Computed values

orthorhombic FeZrSi (space group Pnma, No. 62) / DFT (r2SCAN) / rms displacement u_rms of Si along [100] at T = 298 K: 0.064 Å / root mean square displacement (RMSD) of Si along the crystallographic b axis at 298 K: 0.063 Å / √⟨u_c²⟩ of Si at 298 K: 0.073 Å